First-principles data

r2SCAN run on VRuGe [P-6m2] (remark: without LO-TO splitting) finished: ω_max(Γ) = 292 cm⁻¹